A small electron polaron in strontium thiocyanate (space group C2/c) was studied in DFT-r2SCAN, where its polaron stabilization energy equals 0.92 eV, its level depth from the CBM (E_CBM − E) equals 2.87 eV and its lattice distortion energy equals 1.95 eV.

Within r2SCAN+rVV10, a self-trapped hole (STH) in Ba3SnTeS4 (space group Cmcm) is found to have a polaron stabilization energy of 0.34 eV, a level position above the VBM of 1.26 eV, a lattice distortion energy of 0.92 eV and a hopping activation energy E_a of 0.17 eV.

Within DFT-r2SCAN, a small electron polaron in skutterudite iridium triarsenide (remark: no self-trapped carrier was found) is found to have a polaron stabilization energy of 0.00 eV.

Within DFT-r2SCAN, a small electron polaron in yttrium scandium selenide YSc3Se6 (space group P2_1/m) (remark: no self-trapped carrier was found) is found to have a polaron stabilization energy of 0.00 eV.